Calculated properties

1. HCl adsorbed on α-cristobalite SiO2(101) with 4.9 NH2 per nm², coverage 0.61 per nm², intact: rev-vdW-DF2//r2SCAN+rVV10 (remark: not checked against measurements; the surface is metastable, as it has a lower form; at best metastable, as a reacted form is lower in r2SCAN+rVV10) E_slab+ads − E_slab − E_ads,free -0.41 eV
2. dichloro(tetramethylethylenediamine)cobalt adsorbed on hydroxylated α-Al2O3(0001), with 15.3 bridging OH per nm², non-dissociative adsorption, θ = 0.73 nm⁻²: r2SCAN+rVV10 (remark: not checked against measurements) E_slab+ads − E_slab − E_ads,free -1.11 eV